DFT results

crystal & case & functional & remark & energy gained by binding 2 separate interstitial H atoms from 4.7 Å into a-InGaZnO₄ (positive if bound), E_F at the bottom of the a-InGaZnO₄ conduction band [eV] \\
\hline
V_O–2H complex near the interface of a-Al₂O₃ on a-InGaZnO₄ & depth in a-InGaZnO₄ = 1.6 Å, relative to interface 2 & HSE06 & one site in one model; includes a wider rearrangement of the stack; a lower structure may be missing; not checked against measurements & -1.37 \\